DFT results

Formula	Space group	System	Functional	Result
Ti5RhCo4	P4/mmm	-	PBEsol	atomic volume 13.1 Å³ per atom
YCu2Si2	-	(100) thin film, ~8 Å thick	OFR2	E_vac − EF 4.14 eV